Calculated properties

compound & space group & system & theory & E_vac − E_CBM [eV] & experiment \\
\hline
1T-hafnium disulphide & - & nanosheet, 3 layers & LDA & 5.52 & - \\
orthorhombic ordered Sn0.25Si0.75(010) surface & Fmm2, no. 42 & 9.7 Å film, hydrogen-capped & HSE06@PBE & 3.56 & - \\
zinc sulphide (ZnS) & - & (10-10)-oriented film, about 10 Å thick, with Te for the outermost S & HSE & 3.02 & - \\
trigonal SnSi2Ge3(11-20) surface & P3m1, no. 156 & 8.1 Å film, hydrogen-capped & r²SCAN & 3.25 & - \\
zincblende silicon carbide(110) surface & - & 6.2 Å film, hydrogen-capped & GGA-PBE & 2.72 & - \\
tetragonal Ca4ZnO5(110) surface & I4/m, no. 87 & 15.9 Å film & GGA-PBE & 1.35 & - \\
orthorhombic Ba2CdAs2(100) surface & Cmc2_1, no. 36 & 4.6 Å film & GGA-PBE & 1.41 & - \\
stishovite (SiO2) & P42/mnm & (100) surface, 4.2 Å film & WC & 4.03 & SiO2 (phase not stated): electron affinity 0.9 eV \\
In3PAsSb & Imm2 & (100) surface, 8.9 Å film & GGA-PBE & 4.12 & - \\
rhombohedral ordered Sc0.75Al0.25N(11-20) surface & R-3m, no. 166 & 7.8 Å film & LDA & 3.22 & - \\
rhombohedral MnTiI6 & R3, no. 146 & nanosheet, 1 layer & LDA & 5.39 & - \\
2H-aluminium phosphide(10-10) surface & - & 10.0 Å film & PBE+D3(BJ) & 3.76 & - \\